Compound & System & Method & Remark & E$_{seg}$ vs. substitutional solute in bulk Ru (E$_{seg}$ < 0: segregation favored) [eV] \\
\hline
P solute at the Σ13 (31$\bar{4}$0)/[0001] symmetrical tilt grain boundary of hcp Ru & substitutional at a Ru site 0.6 Å from the GB plane, one solute per 0.83 nm² & r2SCAN & this method missed its lab check & -2.24 \\